DFT results

According to RPBE, F substituting for Nb in an off-center position in cubic columbium (Nb) [Im-3m] (remark: not checked against measurements) has a formation energy relative to that of F's most stable site of 0.98 eV.
At the RPBE//r2SCAN+rVV10 level, the reaction Si2H6(g) → SiH3* + SiH3* (dissociative adsorption) at the two atoms of one dimer (bare Si and bare Si) on otherwise H-covered Si0.5Ge0.5(001)-2×1 (2.46 nm² cell) (remark: not checked against measurements; one random arrangement of the alloy) shows an adsorption energy before reaction (negative if bound) of 0.31 eV and a reaction energy (from the separated reactants to the product) of -1.83 eV.
At the transition-state theory on rev-vdW-DF2//r2SCAN+rVV10 level, the reaction [C6H6N]* + HfCp(NMe2)3 → NMe2* + [C6H6N]Hf(C5H5)(NMe2)2 (HfCp(NMe2)3 = (cyclopentadienyl)tris(dimethylamido)hafnium) at a full inhibitor layer of aniline (bound by aniline → C6H6N* + ½ H2; 5.4 per nm²) on bare copper(111) (1.48 nm² periodic slab, gas held at 10 Pa) (remark: not checked against measurements; a surface atom is drawn up, over an unknown barrier; an inhibitor lifts off the surface, over an unknown barrier; from a constrained structure, not a true saddle; the final products' energy is unknown; with estimated vibrations) shows a log10 of the net rate per site in s⁻¹, ignoring competing reactions (150 °C) of -28.3, a log10 of the net rate per site in s⁻¹, ignoring competing reactions (250 °C) of -23.4 and a log10 of the net rate per site in s⁻¹, ignoring competing reactions (350 °C) of -20.0.
According to rev-vdW-DF2, an ordered monolayer of the thiol C11H22S (R-SH → RS* + ½ H2, R = undec-10-enyl) on (110) face of bare tungsten (4.04 molecules per square nanometre, with 2 in the computational cell) has a number of gauche bonds in the tails of 0 per cell, a mean number of bonds to the surface of 3.5 per molecule and a mean bond length from the molecule's S to the surface's W of 2.58 Å.
At the ωB97X-D3(BJ) level, gaseous SiCl3(OPh)⁻ (doublet, anion of: trichloro(phenoxy)silane) shows a zero-point energy of 2.720 eV.
According to harmonic transition-state theory on optB88-vdW//rev-vdW-DF2, the reaction SiCl3I* → SiCl3* + I* on Si-terminated TiSi(210) (axes b < c < a) (remark: the same calculation in rev-vdW-DF2 missed its lab check on barriers) has a log10 of the forward rate constant in s⁻¹ (200 °C) of 10.5, a log10 of the forward rate constant in s⁻¹ (300 °C) of 10.9, a log10 of the forward rate constant in s⁻¹ (400 °C) of 11.1, a log10 of the backward rate constant in s⁻¹ (300 °C, per site at unit coverages) of -3.9 and a log10 of the reaction probability per collision from the gas (300 °C) of 0.0.
According to scalar-relativistic MP2, an isolated pair of neutral K and Y atoms (lowest electronic state found, head-on collision, by centre-of-mass energy) (remark: not checked against measurements) has a distance of closest approach (at 1 eV) of 2.699 Å, a distance of closest approach (at 3 eV) of 2.197 Å, a distance of closest approach (at 10 eV) of 1.769 Å, a distance of closest approach (at 30 eV) of 1.433 Å, a distance of closest approach (at 100 eV) of 1.089 Å and a distance of closest approach (at 300 eV) of 0.816 Å.
At the HSE06 ΔSCF level, a Ga atom (bonded to 3 N at 2.02 to 2.06 Å and 1 Si at 2.62 Å; 1.6 Å from the defect's centre; 0.3 Å into the GaN from the interface at the Ga face (0001) of GaN) at an O vacancy (charge 0; 1.2 Å into the amorphous SiO2 from the interface at the Ga face (0001) of GaN) in a stack of SiO$_{2}$ on polar GaN surfaces (remark: atoms' shifts narrowly missed their lab check; one small model of the interface) shows a core-level Ga 2p binding-energy shift (relative to the same atom without the defect) of -0.16 eV.
According to a collision-limit estimate on CCSD(T)//PBE0-D3(BJ), the gas-phase reaction Ir(Me-amd)(CO)2 → Ir(CO)2 + Me-amd (Me-amd: N,N'-dimethylacetamidinato) (remark: not checked against measurements; spin-orbit coupling is treated only roughly; the program warned about an electronic state) has a log10 of an upper bound on the high-pressure rate constant in s⁻¹ (200 °C) of -29.6, a log10 of an upper bound on the high-pressure rate constant in s⁻¹ (300 °C) of -21.0 and a log10 of an upper bound on the high-pressure rate constant in s⁻¹ (400 °C) of -15.0.
At the HSE06 level, yttrium substituting for scandium in monoclinic ScAl$_{7}$N$_{8}$ [Cm] (atomically ordered alloy) shows an emission width at 300 K (electron capture at charge +1) of 0.59 eV.
At the r2SCAN+rVV10 level, rock salt Zn0.67Mg0.33O with Be on 16.7% of the cation sites (stress-free, one quasi-random Zn24Mg16Be8O48 cell) shows a volume per cation site of 18.63 Å³.
According to r2SCAN+rVV10, the reaction Si2H6(g) + H* → SiH3* + SiH4(g) (exchange with a surface group; the molecule's Si atom gives one of its own H atoms to the leaving group, and takes the surface's) at a surface Si atom on H-covered Si(111) (1.15 nm² cell) (remark: not checked against measurements) has an adsorption energy before reaction (negative if bound) of -0.19 eV, a reaction energy (from the separated reactants to the separated products) of -0.30 eV, a reaction energy (from the separated reactants to the adsorbed products, before desorption) of -0.42 eV and a desorption energy of the gaseous product of 0.12 eV.
At the rev-vdW-DF2 level, the decomposition of surface-bound HCOOH to surface-bound COOH and hydrogen adatom on Ir(111) (remark: this method missed its lab check) shows an activation barrier from the adsorbed reactant of 0.65 eV and an energy of the transition state relative to the gas-phase reactant of -0.09 eV.
According to r2SCAN+rVV10, the reaction Mo(NMe2)4 → Mo(NMe2)3* + NMe2* (Mo(NMe2)4 = tetrakis(dimethylamido)molybdenum) at a full inhibitor layer of aniline (bound by aniline → C6H6N* + ½ H2; 2.6 per nm²) on bare molybdenum(110) (1.54 nm² supercell) (remark: not checked against measurements; a structure isn't fully relaxed; from a constrained structure, not a true saddle) has a transition-state energy (relative to the separated reactants) of 3.59 eV, an activation barrier (from the adsorbed state) of 4.35 eV and a shift of the transition-state energy by the inhibitor (inhibited less uninhibited surface, each at its best site) of 7.86 eV.
At the LAK on r2SCAN geometries level, a Zn atom (bonded to 4 O; 2.90 Å from the defect) at an O vacancy holding two H (charge +2; as one H on metal and a hydroxyl; the missing O was bonded to 1 In, 1 Ga and 1 Zn; nearest metals In at 2.0 Å, Ga at 2.0 Å, Zn at 2.5 Å, Zn at 2.9 Å and Ga at 2.9 Å) in a-InGaZnO$_{4}$ obtained at a quenching rate of 3 K ps⁻¹ (remark: such values missed their lab check; a learned potential made the glass) shows a quadrupole coupling C_Q of ⁶⁷Zn of 26.0 MHz.
At the ωB97X-D3(BJ) level, the gas-phase ligand exchange MoO2Cl2 + Zn(C2H5)2 → MoO2(C2H5)Cl + Zn(C2H5)Cl shows an activation entropy at 298 K and 1 bar (from separated reactants, singlet path) of -186.3 J/(mol K) and a zero-point contribution to the activation enthalpy (from separated reactants, singlet path) of 3.1 kJ/mol.
According to ωB97M(2)//PBE0-D3(BJ), the gas-phase reaction Sn(iPr)(NMe2)3 + H2O → Sn(iPr)(NMe2)2(OH) + HNMe2 (remark: not checked against measurements) has a reaction enthalpy at 298 K of -27.4 kJ/mol.
At the r2SCAN+rVV10 level, the reaction O-[C3H9Si]* + MoO2Cl2 → O-MoOCl2(O[C3H9Si])* at a full inhibitor layer of (dimethylamino)trimethylsilane (bound by SiMe3(NMe2) + H* → SiC3H9* + C2H7N; 2.0 per nm²) on β-Si$_{3}$N$_{4}$(0001) with 6.0 OH/nm² and 6.0 NH/nm² (1.50 nm² supercell) (remark: not checked against measurements; the slab has a lower form) shows a transition-state energy (relative to the separated reactants) of 1.96 eV, an activation barrier (from the adsorbed state) of 2.36 eV and a reaction energy (from the separated reactants to the adsorbed products) of -0.36 eV.
According to BEEF-vdW on rev-vdW-DF2 geometries, an ordered monolayer of the phosphonic acid C6H7O3P (R-PO(OH)2 → RPO3H* + ½ H2, R = phenyl) on uncoated TiN(100) substrate (3.74 molecules per square nanometre, with 1 in the computational cell) (remark: not checked against measurements) has a reaction energy per molecule (from the uncoated surface and the gas, negative if favourable) of -2.92 eV and a work function of the uncoated surface of 3.15 eV.
At the PBEsol (partly with r2SCAN force constants) + T-matrix and Boltzmann transport level, substitutional tin in cubic carbon (C) [Fd-3m] (neutral, defect concentration 1 × 10²⁰ cm⁻³) (remark: the same calculation in r2SCAN missed its lab check; from a small supercell, whose images affect the defect strongly) shows a mean phonon-defect scattering rate (4 THz) of 10 ns⁻¹, a mean phonon-defect scattering rate (6 THz) of 860 ns⁻¹, a mean phonon-defect scattering rate (8 THz) of 170 ns⁻¹, a mean phonon-defect scattering rate (12 THz) of 68 ns⁻¹, a mean phonon-defect scattering rate (16 THz) of 120 ns⁻¹ and a mean phonon-defect scattering rate (24 THz) of 110 ns⁻¹.
At the DD-r2SCAN level, interstitial Ti in wurtzite GaN [P63mc] (net spin 0 μB at charge +4 and 1 μB at charge +3) (remark: an unsure charge correction; such values missed their lab check) shows a vertical emission energy if radiative (electron capture at charge +4) of 2.06 eV, a vertical photoionization energy (electron release from charge +3) of 3.52 eV, a vertical emission energy if radiative (hole capture at charge +3) of 0.17 eV and a vertical photoionization energy (hole release from charge +4) of 1.63 eV.
At the ωB97M-V//ωB97X-D3(BJ) level, the gas-phase dissociative ionization e⁻ + TeEt2 → TeEt + C2H5⁺ + 2 e⁻ (remark: not checked against measurements) shows a thermochemical threshold energy at 0 K of 10.10 eV.
According to vdW-DF2, SO2 adsorbed on Ru(0001), with a quarter layer of O in hcp hollows (2×2) (coverage 0.99 per nm², intact) has a shortest bond from adsorbate S to surface Ru of 2.39 Å.
At the CCSD(T)//PBE0-D3(BJ) level, the gas-phase reaction Ru(tmm)(CO)3 → Ru(CO)3 + tmm (tmm: trimethylenemethane) (remark: not checked against measurements; a species has a lower, rearranged form) shows a reaction enthalpy at 298 K of 459.6 kJ/mol.
At the r2SCAN level, an In atom (bonded to 5 O; 3.35 Å from the defect) at an O vacancy (charge 0; the missing O was bonded to 4 Zn; nearest metals Zn at 1.5 Å, Zn at 1.8 Å, Zn at 2.0 Å, Zn at 2.4 Å and Zn at 3.2 Å) in In-Zn-O in the amorphous phase (In:Zn at. ratio 1:5) (remark: not checked against measurements; a learned potential made the glass; with the core hole its sign may differ) shows an initial-state In 1s binding-energy shift (relative to its element's mean in the defect-free film) of 0.46 eV and an initial-state In 1s binding-energy shift (relative to the same atom without the defect) of 0.01 eV.
According to r2SCAN on r2SCAN+rVV10 geometries, one H2 molecule in Al$_{3}$O$_{3}$N (amorphous) (diffusion bottleneck of a single cell, in an Al5N1O4 ring, centered 1.87 Å from the closest atom of the guest-free glass, closest contact d(H–O) = 2.02 Å) (remark: not checked against measurements; a learned potential made the glass; bonds of the glass change; for the intact gas, which may also react with the glass) has a barrier to permeation (highest point of the easiest path through the glass, relative to the free gas) of 1.82 eV and a barrier to diffusion (highest point of the easiest path through the glass, relative to the lowest site) of 1.11 eV.
According to harmonic transition-state theory on optB88-vdW//rev-vdW-DF2, Ir(C$_{2}$H$_{5}$)F$_{5}$* + H* -> IrF$_{5}$* + C$_{2}$H$_{6}$* on Al/Ir-terminated IrAl (110) (remark: the same calculation in rev-vdW-DF2 missed its lab check on barriers; only an estimate, as no saddle converged) has a log10 of the forward rate constant in s⁻¹ (200 °C, per site at unit coverages) of 1.0, a log10 of the forward rate constant in s⁻¹ (300 °C, per site at unit coverages) of 3.0, a log10 of the forward rate constant in s⁻¹ (400 °C, per site at unit coverages) of 4.4 and a log10 of the backward rate constant in s⁻¹ (300 °C, per site at unit coverages) of -7.3.
According to r2SCAN+rVV10, wurtzite GaN with germanium substituted on 12.5% of cation sites and a compensating cation-vacancy concentration of 4.17% of cation sites (zero pressure, one Ga$_{40}$Ge$_{6}$N$_{48}$ SQS, single-domain state) (remark: not checked against measurements) has a piezoelectric constant e33 of 0.81 C/m², a piezoelectric constant e31 of -0.39 C/m², a piezoelectric constant e15 of -0.31 C/m² and a piezoelectric constant e31,f of a clamped film of -0.59 C/m².
At the RPBE + transition-state theory with r2SCAN vibrations level, an aluminum vacancy in hexagonal Zr$_{4}$Al$_{3}$ [P6/mmm] (remark: the same calculation in r2SCAN missed its lab check on diffusion in compounds) shows a log10 of the defect's own diffusion coefficient in cm²/s at 300 °C (in the basal plane) of -10.9.
According to PBE0-D3(BJ)//ωB97X-D3(BJ), the gas-phase dissociative electron attachment e⁻ + CF2=CH → CF2C + H⁻ (parent molecule: 2,2-difluorovinyl radical) (remark: not checked against measurements) has a thermochemical threshold energy at 0 K of 3.99 eV.
According to rev-vdW-DF2//PBE0-D3(BJ), the gas-phase reaction cyclo[C(CH3)CH2CH2CHCHCH] → cyclo[C(CH3)CHCH2CHCHCH] + H (remark: not checked against measurements) has a reaction enthalpy at 298 K of 308.1 kJ/mol.
According to a collision-limit estimate on PBE0-D3(BJ), the gas-phase reaction Hf(MeCp)(OiPr)3 → Hf(MeCp)(OiPr)2 + OiPr (remark: not checked against measurements) has a log10 of an upper bound on the high-pressure rate constant in s⁻¹ (200 °C) of -30.1, a log10 of an upper bound on the high-pressure rate constant in s⁻¹ (300 °C) of -21.3 and a log10 of an upper bound on the high-pressure rate constant in s⁻¹ (400 °C) of -15.2.